Calculated properties

formula, symmetry, case, functional, remark, result
GaAl₅Se₄S₂, -, 2D sheet, PBE0@PBE, doubtful, conduction band minimum below the vacuum level 3.48 eV
tungsten ruthenium oxide WRuO₄, "Cmmm, #65", "(010) slab, 6.8-Å-thick slab", PBE, doubtful: it includes the strain energy of another functional's geometry, surface energy per unit area 1.02 J m⁻²
ordered Ta₁.₅Nb₁.₅PN₂, "P1, #1", -, PBEsol, -, ΔE_mix vs. C2 TaNbP₂ and C2 TaNbN₂ 306.0 meV atom⁻¹
LiPSe₂, "Cc, #9", "neutral Li antisite on the P site, biaxially strained by +2.4% in the (100) plane (ordered-cell indices), supercell of 32 atoms, chemical potentials of the pure elements", PBEsol+D3(BJ), doubtful: it includes the strain energy of another functional's geometry, ΔEf -0.09 eV
ZrFe6SiGe5, P-6m2, -, MACE-MPA-0 (machine-learned potential), -, G_VRH 89.02 GPa; Young's modulus (Voigt–Reuss–Hill average) 222.7 GPa; maximum zone-centre vibrational frequency of the computational cell 360.1 cm⁻¹; ΔE_mix vs. P6/mmm ZrFe₆Ge₆ and P6/mmm ZrFe₆Si₆ -12.40 meV atom⁻¹; νH 0.251; longitudinal wave speed cL in a polycrystal 5.898 km/s
L12 Pt₃Mn, "Pm-3m, #221", "neutral H in an interstitial position, 32-site supercell, μ_Mn at the Mn-rich limit", PET-OMat-S (machine-learned potential), -, ΔEf 0.45 eV
Li-Al compound Li₉Al₄, "P-1, #2", "Zn-on-Al substitution (site 2 of 2), 1/8 substitution", PBE, -, density of states within about 0.4 eV of the Fermi energy 0.292 states/eV per atom
orthorhombic platinum silicide (100) surface, -, 8.4-Å-thick slab, optB88-vdW, doubtful: it includes the strain energy of another functional's geometry, surface energy per unit area 1.69 J m⁻²
beryllium nickel silicide Be₄NiSi, "F-43m, #216", -, PBEsol, -, a 5.934 Å
lithium, -, "film with its surfaces parallel to the (0001) planes, ≈10 Å thick, Li → Ag substitution at the outermost Li sites", r2SCAN, -, work function Φ 3.88 eV
rhenium trioxide, "R-3m, #166", -, r2SCAN, -, density of states within about 0.4 eV of the Fermi energy 0.216 states/eV per atom
SnZrS₂Se₂, "P2/m, #10", "As-on-Se substitution, 1/8 substitution", r2SCAN+D3(BJ), -, substitution energy E_sub 1.82 eV